Simulation summary

Q: What does RPBE give for Ga6Fe6Nd in Immm (compare: mixture) (remark: 4f moments left out)?
A: The largest moment on an atom in RPBE is 2.12 μB.